r2SCAN+U run on Ba2LaUO6 [I4/m, No. 87] finished: energy above the convex hull = 8 meV atom⁻¹, density = 7.04 g/cc